ωB97M-V/SMD//B3LYP-D4 with 12 explicit outer waters plus a DLPNO-CCSD(T) correction found without them predicts that the acid dissociation [ZrF(OH)(H2O)6]²⁺ ⇌ [ZrF(OH)2(H2O)4]⁺ + H2O + H⁺ in water (remark: the same calculation in ωB97M-V/SMD missed its lab check; the method's mean absolute error on like measurements is 1.9 log units) has an acid ionization constant (pK_a) at 25 °C of 4.0.

HSE gives indium and tantalum co-doped Hf0.5Zr0.5O2, monoclinic P21/c polymorph, 12.5% and 12.5% of cation sites respectively (stress-free, one quasi-random Hf12Zr12In4Ta4O64 cell) (remark: not checked against measurements) a calculated Eg (counting any defect levels) of 5.01 eV.

r2SCAN+rVV10 predicts that the band of the antisymmetric N-H stretch of NH2 bonded to Si (2 modes per cell) at the reacting site after the step N-H* + Hf(NMe2)4 → N-Hf(NMe2)3* + HNMe2 on β-Si3N4(0001) (NH2: 6.0 nm⁻², NH: 6.0 nm⁻²) (1.5 nm² cell) (remark: the product may have lower forms) has an average length of the bonds undergoing the stretching vibration of 1.012 angstrom and a k∥ (Cartesian, interatomic, along the bond) of 41.6 eV/Å².

rev-vdW-DF2 on r2SCAN+rVV10 geometries predicts that a single Ir adatom on suspended single-layer 1H-MoS2 in which one vertical S pair is replaced by O (remark: not checked against measurements) has an Eb for penetration through the sheet, from the landing site of 3.00 eV.

transition-state theory on r2SCAN+rVV10 gives (cyclopentadienyl)tris(dimethylamido)hafnium adsorbed on a full inhibitor layer of trimethoxy(propyl)silane (bound by Si(nPr)(OMe)3 + H* → SiC5H13O2* + CH4O; 2.5 per nm²) on amorphous HfO2 with 6.7 OH per nm² (1.19 nm² cell) (remark: not checked against measurements; one patch of a glass that a learned potential made; with estimated vibrations) a 150 °C rate constant for desorption as the intact molecule, as log10(k/s⁻¹) of 11.9.

r²SCAN predicts that an O atom (bonded to 2 Ga and 1 Zn; 3.15 Å from the defect) at an O vacancy holding one H (charge +1; as H on metal; the missing O was bonded to 3 Ga; nearest metals Ga at 1.7 Å, Ga at 2.0 Å, Ga at 2.2 Å, Ga at 3.5 Å and Ga at 3.5 Å) in amorphous In-Ga-Zn-O (In:Ga:Zn = 1:3:2) (remark: not checked against measurements; a learned potential made the glass; without the cell's charged background, about 0.2 eV higher per unit of positive charge; with the core hole its sign may differ) has an O 1s XPS binding energy shift (initial-state approximation) referenced to the mean of all O sites in the defect-free film of -0.10 eV and an O 1s binding energy shift without final-state effects, relative to the same atom in the absence of the defect of 0.12 eV.

B2GP-PLYP-D3(BJ)//ωB97X-D3(BJ) predicts that gaseous BF(OH)2 (name: fluorodihydroxyborane) (remark: not checked against measurements) has a vertical IP of 12.84 eV and an adiabatic ionization energy of 12.24 eV.

LAK on r2SCAN geometries gives a Zn atom (bonded to 5 O; 3.61 Å from the defect) at an O vacancy holding two H (charge +2; as one H on metal and a hydroxyl; the missing O was bonded to 2 In and 2 Zn; nearest metals Zn at 1.9 Å, In at 2.0 Å, In at 2.3 Å, Zn at 3.0 Å and Zn at 3.5 Å) in amorphous indium zinc oxide with an atomic In:Zn ratio of 1:2 (remark: such values missed their lab check; a learned potential made the glass) a ⁶⁷Zn quadrupolar coupling constant C_Q of -18.3 MHz.

scalar-relativistic ωB97M-V predicts that the Mg + Al system (two neutral atoms in free space) (lowest electronic state found, classical scattering by the repulsive part of the potential, by centre-of-mass energy) (remark: not checked against measurements) has a MTCS at 100 eV of 2.47 Å², a MTCS at 300 eV of 1.36 Å², a MTCS at 1000 eV of 0.569 Å² and a MTCS at 3000 eV of 0.225 Å².

r2SCAN on r2SCAN+rVV10 geometries gives an N atom (in C12H33HfN4; bonded to H, 2 C and Hf; donating an H bond to O) of reacted Hf(NEtMe)4 (turned into C12H33HfN4 (with H from the slab, on O and Zr)) on hydroxyl-covered monoclinic ZrO2(-111) with a bridging OH density of 4.5 × 10¹⁴ cm⁻² (coverage 0.75 per nm²) (remark: other products may be lower) a ground-state Bader charge of N of -1.22 e, a Bader atomic charge q(N) in the core-hole final state, hole charge counted of -1.22 e and a ΔN_Bader of the adsorbate (core-hole state minus ground state, overestimates charge transfer) of 0.14.

one-shot HSE06 on r2SCAN+rVV10 orbitals and geometries gives an unsupported (01-12) slab of corundum-type α-Al2O3 (space group R-3c) containing 8 cation layers (indexed on a 4.8 × 4.8 × 13.0 Å cell, at +2% biaxial strain, bare) (remark: not checked against measurements; the k-mesh can miss a band edge) an average ionization potential of the two surfaces of 7.51 eV, an Eea averaged over the two sides of 1.75 eV and a calculated Eg (counting any surface states) of 5.76 eV.

r²SCAN gives a Zn atom (bonded to 4 O; 2.50 Å from the defect) at interstitial H (charge +1; as a hydroxyl; nearest metals Zn at 2.5 Å, Ga at 2.5 Å, Zn at 2.5 Å, Ga at 2.7 Å and Zn at 3.0 Å) in low-density a-InGaZnO4 (ρ = 5.53 g/cm³) (remark: such values missed their lab check; a learned potential made the glass; the sign means little, as η is near 1) a ⁶⁷Zn quadrupolar coupling constant C_Q of 26.2 MHz and an EFG asymmetry parameter η of 0.95.